{"compound": "Si–C bond oxidation by H2SO5 in aqueous solution for the SiF3-CH3 cluster model of low-k organosilicate glass", "system": "3 extra explicit H2O, preassociated etchant at 1 mol/L, multistep oxidation", "method": "ωB97M-V/SMD//B3LYP-D4", "remark": "this method missed its lab check; probably too high, as this functional overestimates saddles with a long O-O bond", "electronic energy of the second transition state relative to the separated reactants (C-O forms, Si-C breaks, O-O breaks and H transfer) [kJ/mol]": 102.0}
{"compound": "the aqueous cleavage of the Si-O bond of SiH3-OH by H3PO4", "system": "3 further explicit waters, etchant at 1 mol/L, associative path", "method": "ωB97M-V/SMD//B3LYP-D4", "remark": "this method missed its lab check; no saddle was found, so a constrained structure stands in for it", "electronic energy of the second transition state relative to the separated reactants (Si-O breaks) [kJ/mol]": -16.7}
{"compound": "the aqueous cleavage of the Si-Ge bond of Si(OSiH3)(GeH3)2-GeH3 (a cluster model of SiGe under its native oxide) by F⁻", "system": "3 further explicit waters, etchant at 1 mol/L, associative path", "method": "ωB97M-V/SMD//B3LYP-D4", "remark": "this method missed its lab check; no saddle was found, so a constrained structure stands in for it", "electronic energy of the second transition state relative to the separated reactants (Si-Ge breaks) [kJ/mol]": -19.2}
{"compound": "the aqueous oxidation of the Si-H bond of SiH(SiH3)2-H (a cluster model of silicon) by HO2⁻", "system": "3 further explicit waters, etchant at 1 mol/L, multistep oxidation", "method": "ωB97M-V/SMD//B3LYP-D4", "remark": "this method missed its lab check; probably too high, as this functional overestimates saddles with a long O-O bond", "electronic energy of the second transition state relative to the separated reactants (H-O forms, Si-H breaks, O-O breaks and H transfer) [kJ/mol]": 35.2}
{"compound": "Ge–H bond oxidation by peracetic acid (PAA) in water for the Ge(SiH3)2F-H cluster model of SiGe", "system": "stepwise oxidation mechanism, 3 additional explicit waters, etchant concentration 1 mol/L", "method": "ωB97M-V/SMD//B3LYP-D4", "remark": "this method missed its lab check; probably too high, as this functional overestimates saddles with a long O-O bond", "electronic energy of the second transition state relative to the separated reactants (Ge-O forms, H-O forms, Ge-H breaks and O-O breaks) [kJ/mol]": 76.7}
{"compound": "oxidative reaction between the HO2⁻ ion and the Si–H bond of Si(SiH3)2F–H (a molecular model of silicon) in aqueous medium", "system": "stepwise oxidation mechanism, 3 additional explicit waters, etchant concentration 1 mol/L", "method": "ωB97M-V/SMD//B3LYP-D4", "remark": "this method missed its lab check; probably too high, as this functional overestimates saddles with a long O-O bond", "electronic energy of the second transition state relative to the separated reactants (H-O forms, Si-H breaks, O-O breaks and H transfer) [kJ/mol]": -13.5}
{"compound": "aqueous Ge–Si oxidation reaction between H2O2 and the GeH(SiH3)F–SiH3 molecular cluster model of SiGe", "system": "stepwise oxidation mechanism, 3 additional explicit waters, etchant concentration 1 mol/L", "method": "ωB97M-V/SMD//B3LYP-D4", "remark": "this method missed its lab check; no saddle was found, so a constrained structure stands in for it", "electronic energy of the second transition state relative to the separated reactants (Ge-Si breaks) [kJ/mol]": 39.2}
{"compound": "the aqueous cleavage of the Ge-O bond of GeH2(SiH3)-OH (a cluster model of SiGe) by HCl", "system": "3 further explicit waters, etchant at 1 mol/L, its parts already together, associative path", "method": "ωB97M-V/SMD//B3LYP-D4", "remark": "this method missed its lab check; no saddle was found, so a constrained structure stands in for it", "electronic energy of the second transition state relative to the separated reactants (Ge-O breaks) [kJ/mol]": -49.3}
{"compound": "Si–H oxidation reaction of Si(OH)F2-H with the HO2⁻ ion in aqueous solution", "system": "stepwise oxidation mechanism, 3 additional explicit waters, etchant concentration 1 mol/L", "method": "ωB97M-V/SMD//B3LYP-D4", "remark": "this method missed its lab check; probably too high, as this functional overestimates saddles with a long O-O bond", "electronic energy of the second transition state relative to the separated reactants (H-O forms, Si-H breaks, O-O breaks and H transfer) [kJ/mol]": -23.6}
{"compound": "oxidation of the Ge–H bond in the SiGe cluster model GeH(SiH3)(OH)–H by HO2⁻ in water", "system": "stepwise oxidation mechanism, 3 additional explicit waters, etchant concentration 1 mol/L", "method": "ωB97M-V/SMD//B3LYP-D4", "remark": "this method missed its lab check; probably too high, as this functional overestimates saddles with a long O-O bond", "electronic energy of the second transition state relative to the separated reactants (H-O forms, Ge-H breaks and O-O breaks) [kJ/mol]": 62.3}
{"compound": "aqueous-phase scission of the silicon–germanium bond in Si(GeH3)(OH)2-GeH3 (a molecular model for SiGe) by NH3", "system": "explicit solvation by 3 further H2O, 1 mol dm⁻³ etchant, by an associative mechanism", "method": "ωB97M-V/SMD//B3LYP-D4", "remark": "this method missed its lab check; the vibrations don't confirm a saddle", "electronic energy of the second transition state relative to the separated reactants (Si-Ge breaks) [kJ/mol]": -2.7}